ScGaN2 (P3m1) by DFT-HSE06 -> calculated smallest direct gap 3.122 eV
CaB6 (Pm-3m), constrained to the BaB6 lattice by DFT-HSE06 (remark: doubtful: the step to a band edge, which was taken from another method's bands, may not hold here) -> calculated smallest direct gap 0.665 eV; vs experimental value: unstrained CaB6 (Pm-3m): band gap = 1.0 eV
K5NaSe3 (P-62m) by DFT-PBE -> calculated smallest direct gap 1.176 eV
BaSrMgTeO6 (F-43m) by GW (G0W0 from PBEsol) -> calculated smallest direct gap 4.513 eV
HfZr3Se8 (P-3m1) by HSEsol -> calculated smallest direct gap 0.775 eV
MgZn2Se3 (P3m1) by HSE06@PBE -> calculated smallest direct gap 2.534 eV
alpha-Pb3V2O8 (C2) by DFT-HSE06 -> calculated smallest direct gap 3.959 eV
SnO2 (P21) by HSE06@PBE -> calculated smallest direct gap 3.727 eV; vs experimental value: SnO2 (rutile, P42/mnm): band gap = 3.7 eV (0 K)